Calculated properties

r2SCAN predicts that orthorhombic In3BiS2SeTe3 in #44 has a density of 6.429 g/cm³, a ⟨dNN⟩ of 2.833 Å, an a of 4.320 Å, a b-axis length of 5.743 Å, a lattice constant c of 22.47 Å and a mean separation ⟨d⟩ between indium and its 6 closest neighbors of 2.990 Å. HSE06 predicts that monoclinic Al6PAs2Sb3 in #8 has a density of 3.848 g/cm³, a ⟨dNN⟩ of 2.482 Å, an a of 13.80 Å, a b-axis length of 4.162 Å, a lattice constant c of 11.76 Å and a lattice parameter β (conventional cell) of 115.2 deg. r2SCAN predicts that monoclinic Sr4Al2Ge2BiAs in #6 has a density of 4.364 g/cm³, a ⟨dNN⟩ of 2.746 Å, an a of 7.849 Å, a b-axis length of 4.298 Å, a lattice constant c of 9.815 Å and a lattice parameter β (conventional cell) of 106.7 deg. HSE06 gives tetragonal CaMgF4 in #109 a density of 2.891 g/cm³, a ⟨dNN⟩ of 2.028 Å, an a of 6.970 Å, a lattice constant c of 6.639 Å, a mean separation ⟨d⟩ between magnesium and its 6 closest neighbors of 2.042 Å and a mean separation ⟨d⟩ between calcium and its 6 closest neighbors of 2.239 Å. r2SCAN gives tetragonal Mn4Ni5PdCu2 in #107 a density of 8.395 g/cm³, a ⟨dNN⟩ of 2.499 Å, an a of 4.156 Å, a lattice constant c of 17.11 Å, a mean separation ⟨d⟩ between palladium and its 14 closest neighbors of 2.705 Å and a mean separation ⟨d⟩ between nickel and its 14 closest neighbors of 2.684 Å. r2SCAN gives tetragonal Ti4Ta3VN4 in #107 a density of 9.387 g/cm³, a ⟨dNN⟩ of 2.077 Å, an a of 4.168 Å, a lattice constant c of 17.13 Å, an average distance from V to the nearest atom of 1.980 Å and an average distance from Ta to the nearest atom of 2.123 Å. r2SCAN gives monoclinic Co3Si3Ge in #8 a density of 6.239 g/cm³, a ⟨dNN⟩ of 2.299 Å, an a of 10.88 Å, a b-axis length of 3.608 Å, a lattice constant c of 4.641 Å and a lattice parameter β (conventional cell) of 102.9 deg. r2SCAN gives trigonal Cu9CoSb2 in #164 a density of 8.964 g/cm³, a ⟨dNN⟩ of 2.594 Å, an a of 5.352 Å, a lattice constant c of 6.530 Å, a mean separation ⟨d⟩ between antimony and its 12 closest neighbors of 2.699 Å and a mean separation ⟨d⟩ between cobalt and its 12 closest neighbors of 2.622 Å. PBEsol predicts that rhombohedral FeCuSb2O6 in #146 has a density of 5.787 g/cm³, a ⟨dNN⟩ of 1.990 Å, an a of 5.258 Å, a lattice constant c of 16.50 Å and a mean separation ⟨d⟩ between antimony and its 3 closest neighbors of 2.035 Å. r2SCAN predicts that triclinic Ta8PdPt in #2 has a density of 16.70 g/cm³, a ⟨dNN⟩ of 2.818 Å, an a of 5.333 Å, a b-axis length of 5.338 Å, a lattice constant c of 6.808 Å and a mean separation ⟨d⟩ between platinum and its 14 closest neighbors of 3.021 Å. HSE06 predicts that orthorhombic Ba2CdAsP in #46 has a density of 5.165 g/cm³, a ⟨dNN⟩ of 2.939 Å, an a of 6.637 Å, a b-axis length of 7.181 Å, a lattice constant c of 13.30 Å and a mean separation ⟨d⟩ between arsenic and its 2 closest neighbors of 2.773 Å. PBEsol predicts that monoclinic K2PdCd2Cl8 in #12 has a density of 3.535 g/cm³, a ⟨dNN⟩ of 2.483 Å, an a of 11.51 Å, a b-axis length of 6.524 Å, a lattice constant c of 9.037 Å and a lattice parameter β (conventional cell) of 106.4 deg. HSE06+D3 gives monoclinic In2AlTeSe2 in #8 a density of 4.917 g/cm³, a ⟨dNN⟩ of 2.614 Å, an a of 20.96 Å, a b-axis length of 4.026 Å, a lattice constant c of 9.004 Å and a lattice parameter β (conventional cell) of 105.4 deg. HSE06 predicts that monoclinic Sc3Ga4AlAs8 in #6 has a density of 4.297 g/cm³, a ⟨dNN⟩ of 2.493 Å, an a of 6.821 Å, a b-axis length of 4.101 Å, a lattice constant c of 14.37 Å and a lattice parameter β (conventional cell) of 90.07 deg. r2SCAN predicts that AlIn3N4 in Amm2 has a density of 5.997 g/cm³, a ⟨dNN⟩ of 2.018 Å, an a of 3.419 Å, a b-axis length of 8.508 Å, a lattice constant c of 8.139 Å and a mean separation ⟨d⟩ between aluminum and its 4 closest neighbors of 1.940 Å. PBEsol gives orthorhombic CuCd2InS4 in #42 a density of 4.851 g/cm³, a ⟨dNN⟩ of 2.374 Å and a mean separation ⟨d⟩ between copper and its 4 closest neighbors of 2.292 Å. r2SCAN gives ZrTaPtGe2 in Cm a density of 11.85 g/cm³, a ⟨dNN⟩ of 2.565 Å, an a of 10.26 Å, a b-axis length of 3.886 Å, a lattice constant c of 9.669 Å and a lattice parameter β (conventional cell) of 117.1 deg. HSE06 gives orthorhombic NaLi2Nb3Rh3In3 in #44 a density of 8.397 g/cm³, a ⟨dNN⟩ of 2.714 Å, an a of 4.484 Å, a b-axis length of 13.45 Å, a lattice constant c of 6.354 Å and a mean separation ⟨d⟩ between lithium and its 8 closest neighbors of 2.730 Å. r2SCAN gives orthorhombic RuPd7Pt in #44 a density of 12.77 g/cm³. PBEsol gives TaNb2W6Al3 in Immm a density of 13.58 g/cm³, a ⟨dNN⟩ of 2.733 Å, an a of 4.479 Å, a b-axis length of 6.307 Å, a lattice constant c of 13.43 Å and a mean separation ⟨d⟩ between tantalum and its 8 closest neighbors of 2.748 Å. r2SCAN gives orthorhombic Ta5VN10 in #38 a density of 9.119 g/cm³, a ⟨dNN⟩ of 1.980 Å, an a of 10.13 Å, a b-axis length of 3.862 Å, a lattice constant c of 10.20 Å and a mean separation ⟨d⟩ between tantalum and its 6 closest neighbors of 2.084 Å. r2SCAN predicts that monoclinic Hg3CdTe4 in #7 has a density of 7.154 g/cm³, a ⟨dNN⟩ of 2.844 Å, an a of 8.044 Å, a b-axis length of 9.303 Å, a lattice constant c of 8.050 Å and a lattice parameter β (conventional cell) of 109.3 deg. r2SCAN+rVV10 predicts that monoclinic Cd3SnAt8 in #6 has a density of 7.452 g/cm³, a ⟨dNN⟩ of 3.108 Å, an a of 7.628 Å, a b-axis length of 4.388 Å, a lattice constant c of 14.44 Å and a lattice parameter β (conventional cell) of 100.1 deg. r2SCAN gives tetragonal V6ZnHgN in #139 a density of 8.305 g/cm³, a ⟨dNN⟩ of 2.284 Å, an a of 5.748 Å, a lattice constant c of 14.18 Å, a mean separation ⟨d⟩ between zinc and its 12 closest neighbors of 2.734 Å and a mean separation ⟨d⟩ between mercury and its 12 closest neighbors of 2.784 Å.